DFT results

La5Cu2Ga5 (space group C2/m)
functional: DFT (r2SCAN)
5d-projected electron count per La site in the occupied bands: 2.1
band center ε_5d − E$_F$ of occupied La states: -1.74 eV
4f-projected electron count per La site in the occupied bands: 0.1
band center ε_4f − E$_F$ of occupied La states: -1.12 eV
3d-projected electron count per Cu site in the occupied bands: 9.7
band center ε_3d − E$_F$ of occupied Cu states: -3.14 eV